Q: What does DFT-HSE06 give for Pb-doped tetragonal (P42/nmc) HfO2 with Pb on 9.38% of cation sites and compensating vacancies on 4.69% of O sites (zero stress, one Hf29Pb3O61 special quasirandom structure (SQS)) (remark: the same calculation in r2SCAN+rVV10 missed its lab check; the tetragonal cell is distorted, and is tetragonal only on average)?
A: The mean static permittivity (at fixed strain) is 28.3, the lowest principal static permittivity (at fixed strain) is 23.3, the middle principal static permittivity (at fixed strain) is 28.0 and the highest principal static permittivity (at fixed strain) is 33.5.

Q: What does DFT (LDA) give for gadolinium-doped Hf0.5Zr0.5O2, monoclinic P21/c polymorph, 6.25% cation-site substitution, 1.56% of O sites vacant as compensation (on a (001) polar-phase template at -3% epitaxial strain, in its own energetically favored orientation, one Hf15Zr15Gd2O63 quasirandom configuration) (remark: not checked against measurements)?
A: The mean static permittivity (at fixed strain) is 17.3, the static permittivity normal to the film (at fixed strain, with its long axis along the film's normal and its twofold axis in the film's plane) is 15.1, the mean optical permittivity is 5.12, the lowest principal static permittivity (at fixed strain) is 15.0, the middle principal static permittivity (at fixed strain) is 17.9 and the highest principal static permittivity (at fixed strain) is 19.1.